YRu2Si2 [I4/mmm] | r2SCAN+rVV10 | magnetic moment: 0.00 μB/atom
Al2Si5C5N2 [R3m] | r2SCAN+rVV10 | magnetic moment: 0.00 μB/atom
(011) Sn2SiS4 surface [P21] | r2SCAN+rVV10 | surface energy: 0.28 J/m2
LiBeF3 [C2/c], (110) surface | DFT (r2SCAN) | surface energy: 0.42 J/m2
SiP4SeCl2 [P-1] | r2SCAN+rVV10 | density: 2.54 g/cm³ | energy above competing phases: 28 meV/atom | cohesive energy: 3.58 eV/atom
Ag2GaVO2(AsO4)2 [Pna21] | r2SCAN+rVV10 | formation energy: -1.54 eV/atom
KMo3Se3 [P63/m] | r2SCAN, for the best-conducting or the mean polarisation | photon energy at which transitions between bands give an ε2 of 1 for the best-conducting or the mean polarisation: 1.94 eV | energy of the lowest plasmon for the best-conducting or the mean polarisation: 0.79 eV
(0001) Y4NiRh2Pd surface [R-3m], spin-paired calculation | DFT-PBEsol | surface energy: 1.34 J/m2
Mn2TeS [Pmn21] | r2SCAN+rVV10 | bulk modulus: 39 GPa
(1-10) Sc7Ti4N12 surface [P-1] | DFT-PBEsol | surface energy: 1.46 J/m2
TmCuZnS3 [R3m], temperature: 300 | r2SCAN+rVV10 | lattice thermal conductivity in its best direction at 300 K by the Boltzmann equation in r2SCAN: 8.92 W/(m K) | mean lattice thermal conductivity with one isotope of each element at 300 K by the Boltzmann equation in r2SCAN: 8.16 W/(m K) | share of the heat-carrying phonons' scattering that is by four-phonon collisions at 300 K by the Boltzmann equation in r2SCAN: 15.3 % | free path beyond which half of the heat is carried at 300 K by the Boltzmann equation in r2SCAN: 103.4 nm | lattice thermal conductivity along a at 300 K by the Boltzmann equation in r2SCAN: 8.92 W/(m K) | lattice thermal conductivity along b at 300 K by the Boltzmann equation in r2SCAN: 8.92 W/(m K)
AgSe [Pbca], temperature: 300, bands: hse06, carriers: holes, doping: 19 | strained cells' stresses (r2SCAN) | longitudinal modulus, as AMSET was given it: 67 GPa
Co3Be4B2 [P-62m], (21-31) surface, no spin | DFT (r2SCAN) | surface energy: 2.38 J/m2
Gd2CuTiO6 [Pmc21] | r2SCAN+U | bulk modulus: 135 GPa
cubic Gd2Ge2O7 | DFT (r2SCAN) | formation energy: -2.77 eV/atom
K10Zn4Ge4SeS16 [R3m] | hybrid DFT (HSE06) | calculated band gap: 3.15 eV
WMo2Se2S4 [P3m1] | HSE06+D3 | calculated least direct gap: 1.45 eV | calculated band gap with spin-orbit coupling: 1.21 eV | density: 6.81 g/cm³ | energy above competing phases: 26 meV/atom
Pt4TeSe3 [Cm] | vdW-DF3-opt2 | density: 11.57 g/cm³ | energy above competing phases: 40 meV/atom | states at Fermi level: 0.54 per eV per atom
CoBO3 [R-3c] | DFT (r2SCAN) | density: 5.01 g/cm³ | energy above competing phases: 42 meV/atom | cohesive energy: 5.78 eV/atom
(102) MgGa2SiN4 surface [I-42m] | DFT (r2SCAN) | surface energy: 2.19 J/m2
(10-11) Y3Th6N8 surface [P-31m] | DFT (r2SCAN) | surface energy: 1.44 J/m2
(100) Ca3Co4Ge4 surface [I-43m] | DFT (r2SCAN) | surface energy: 1.37 J/m2
Be2SiO4 [I-42d], temperature: 300 | Boltzmann equation in PET-MAD, on a structure that the potential relaxed and DFT didn't | mean lattice thermal conductivity at 300 K by the Boltzmann equation in a learned potential: 89.23 W/(m K) | lattice thermal conductivity in its best direction at 300 K by the Boltzmann equation in a learned potential: 89.60 W/(m K) | lattice thermal conductivity in its worst direction at 300 K by the Boltzmann equation in a learned potential: 88.49 W/(m K) | ratio of the best direction's lattice thermal conductivity to the worst's at 300 K by the Boltzmann equation in a learned potential: 1.01 | mean lattice thermal conductivity with one isotope of each element at 300 K by the Boltzmann equation in a learned potential: 90.47 W/(m K) | mean width of the phonons, as a share of their frequency, at 300 K by the Boltzmann equation in a learned potential: 0.29 %
Au4Be3 [Im-3m] | DFT (r2SCAN) | magnetic moment: 0.00 μB/atom
Ni2B [I4/mcm], spin-orbit: if heavy | DFT (r2SCAN) | resistivity at 300 K of a square wire 8 nm wide in r2SCAN, with any correction for spin-orbit coupling: 12.0 μΩ cm
AlSe2O5F [P2/c] | r2SCAN+D4 | density: 3.81 g/cm³ | energy above competing phases: 20 meV/atom
Cd2Te3O8 [C2/c] | DFT (r2SCAN) | density: 5.38 g/cm³ | energy above competing phases: -3 meV/atom | cohesive energy: 3.65 eV/atom
CaSn4Te5 [I4/mmm] | hybrid DFT (HSE06) | calculated band gap: 0.53 eV
In2Se3 [R3m] | DFT (r2SCAN) | density: 5.47 g/cm³ | energy above competing phases: -20 meV/atom | cohesive energy: 3.16 eV/atom [experiment: In2Se3 (P63/mmc): density 5.67 g/cm³; In2Se3 (phase not stated): cohesive energy 3.05 eV per atom (heats of formation)]
CsTi6Ge2Si4Te6 [Fmmm] | DFT (r2SCAN) | shear modulus: 23 GPa | Young's modulus: 56 GPa
Cu3Sn2Sb [P63/mmc] | r2SCAN+rVV10 | magnetic moment: 0.00 μB/atom
Cs3K2SnP3 [P21/c] | r2SCAN+rVV10 | magnetic moment: 0.00 μB/atom